transition-state theory on ωB97M(2)//PBE0-D3(BJ) predicts that the gas-phase reaction SnMe(NMe2)3 → SnHMe(NMe2)2 + MeN=CH2 (remark: not checked against measurements) has a log10 of the high-pressure rate constant in s⁻¹ (200 °C) of -13.9, a log10 of the high-pressure rate constant in s⁻¹ (300 °C) of -9.1 and a log10 of the high-pressure rate constant in s⁻¹ (400 °C) of -5.8.